- MoWCoNi₂Si₄ [C2], at a pressure of 12 GPa: HSE06 density of states within about 0.4 eV of the Fermi level 0.276 states/eV per atom